formula; system; functional; remark; result
amorphous phase of In-Ga-Zn-O with 2:1:2 cation stoichiometry; In atom (bonded to 6 O at 2.08 to 2.37 Å), defect-free, quenched sample 3; LAK on r2SCAN geometries; "such values missed their lab check, which had only other elements; a learned potential made the glass; the sign means little, as η is near 1"; C_Q(¹¹⁵In) 287 MHz
low-density a-InGaZnO4 (ρ = 5.24 g/cm³); "In atom (bonded to 5 O; 2.68 Å from the defect) at interstitial H (charge +1; as a hydroxyl; nearest metals Zn at 2.4 Å, Zn at 2.4 Å, In at 2.7 Å, In at 2.7 Å and In at 2.7 Å)"; r2SCAN; "such values missed their lab check, which had only other elements; a learned potential made the glass"; "C_Q(¹¹⁵In) 405 MHz; EFG tensor asymmetry 0.10"
amorphous phase of In-Ga-Zn-O with 5:1:6 cation stoichiometry; "In atom (bonded to 4 O and 1 H; to 4 O without the defect; 1.87 Å from the defect) at an O vacancy holding two H (charge +2; as one H on metal and a hydroxyl; the missing O was bonded to 2 In and 1 Ga; nearest metals Ga at 1.7 Å, In at 2.1 Å, Zn at 3.2 Å, In at 3.3 Å and Zn at 3.4 Å)"; LAK on r2SCAN geometries; "such values missed their lab check, which had only other elements; a learned potential made the glass"; C_Q(¹¹⁵In) -213 MHz
amorphous In-Zn oxide (In:Zn = 1:1); In atom (bonded to 5 O at 2.07 to 2.18 Å), defect-free, quenched sample 3; LAK on r2SCAN geometries; "such values missed their lab check, which had only other elements; a learned potential made the glass"; C_Q(¹¹⁵In) 277 MHz
amorphous indium gallium oxide with an atomic In:Ga ratio of 1:1; "In atom (bonded to 5 O; 3.71 Å from the defect) at an O vacancy (charge +2; the missing O was bonded to 2 In and 1 Ga; nearest metals In at 2.2 Å, In at 2.4 Å, Ga at 2.8 Å, Ga at 3.1 Å and Ga at 3.4 Å)"; LAK on r2SCAN geometries; "such values missed their lab check, which had only other elements; a learned potential made the glass; includes a lasting rearrangement of the glass"; C_Q(¹¹⁵In) -181 MHz
amorphous phase of In-Ga-Zn-O with 2:1:1 cation stoichiometry; In atom (bonded to 6 O at 2.19 to 2.27 Å), defect-free, quenched sample 3; r2SCAN; "such values missed their lab check, which had only other elements; a learned potential made the glass"; "C_Q(¹¹⁵In) -109 MHz; EFG tensor asymmetry 0.52"
amorphous In-Ga-Zn oxide (In:Ga:Zn = 3:1:2); "In atom (bonded to 5 O; 3.68 Å from the defect) at an O vacancy holding two H (charge 0; as two H on metals; the missing O was bonded to 4 In; nearest metals In at 1.9 Å, In at 2.2 Å, In at 2.4 Å, In at 2.4 Å and Ga at 3.4 Å)"; r2SCAN; "such values missed their lab check, which had only other elements; a learned potential made the glass"; "C_Q(¹¹⁵In) -85 MHz; EFG tensor asymmetry 0.52"
amorphous phase of In-Ga-Zn-O with 1:3:2 cation stoichiometry; "In atom (neighbours O at 2.05, 2.10 and 2.20 Å; H at 1.79 and 1.99 Å; nearest metal Zn at 3.08 Å; 1.58 Å from the defect) at an O vacancy holding two H (charge 0; as two H on metals; the missing O was bonded to 2 In, 1 Ga and 1 Zn; nearest metals In at 1.6 Å, Ga at 1.8 Å, Zn at 2.7 Å, In at 3.3 Å and Ga at 3.8 Å)"; r2SCAN; "such values missed their lab check, which had only other elements; a learned potential made the glass; the structure isn't a minimum in HSE06; includes a lasting rearrangement of the glass"; "C_Q(¹¹⁵In) -181 MHz; EFG tensor asymmetry 0.51"
amorphous form of In2O3; In atom (bonded to 4 O at 2.01 to 2.06 Å), defect-free, quenched sample 4; r2SCAN; "such values missed their lab check, which had only other elements; a learned potential made the glass"; "C_Q(¹¹⁵In) 101 MHz; EFG tensor asymmetry 0.57"
amorphous In-Ga-Zn oxide (In:Ga:Zn = 4:1:1); In atom (bonded to 6 O at 2.11 to 2.29 Å), defect-free, quenched sample 2; LAK on r2SCAN geometries; "such values missed their lab check, which had only other elements; a learned potential made the glass"; C_Q(¹¹⁵In) -121 MHz
amorphous phase of In-Ga-Zn-O with 10:1:1 cation stoichiometry; "In atom (bonded to 6 O; 2.56 Å from the defect) at interstitial H (charge -1; as a hydroxyl; nearest metals In at 2.6 Å, Zn at 2.6 Å, In at 2.7 Å, In at 2.8 Å and Zn at 2.9 Å)"; HSE06 on r2SCAN geometries; "such values missed their lab check, which had only other elements; a learned potential made the glass; it may ionize in a larger cell; metals trap two of the electrons, and in HSE06 such forms are almost never as stable as charge +1"; C_Q(¹¹⁵In) 147 MHz
amorphous In-Ga-Zn oxide (In:Ga:Zn = 4:2:3); "In atom (bonded to 6 O; 3.51 Å from the defect) at an O vacancy holding one H (charge +1; as H on metal; the missing O was bonded to 1 In, 1 Ga and 2 Zn; nearest metals Zn at 1.8 Å, Zn at 2.1 Å, In at 2.5 Å, Ga at 2.9 Å and Zn at 3.4 Å)"; LAK on r2SCAN geometries; "such values missed their lab check, which had only other elements; a learned potential made the glass"; C_Q(¹¹⁵In) 166 MHz
amorphous phase of In-Ga-Zn-O with 1:1:2 cation stoichiometry; In atom (bonded to 6 O at 2.06 to 2.44 Å), defect-free, quenched sample 4; r2SCAN with semicore states; "such values missed their lab check, which had only other elements; a learned potential made the glass"; C_Q(¹¹⁵In) 231 MHz
amorphous indium gallium oxide with an atomic In:Ga ratio of 3:1; "In atom (with a share of the trapped electrons; neighbours O at 2.08, 2.10, 2.19, 2.27 and 2.38 Å; nearest metal In at 3.05 Å; 5.49 Å from the defect) at interstitial H (charge -1; as a hydroxyl; nearest metals In at 2.6 Å, Ga at 2.6 Å, In at 2.8 Å, In at 2.8 Å and In at 3.1 Å)"; r2SCAN; "such values missed their lab check, which had only other elements; a learned potential made the glass; it may ionize in a larger cell; metals trap two of the electrons, and in HSE06 such forms are almost never as stable as charge +1; includes a lasting rearrangement of the glass"; "C_Q(¹¹⁵In) -234 MHz; EFG tensor asymmetry 0.63"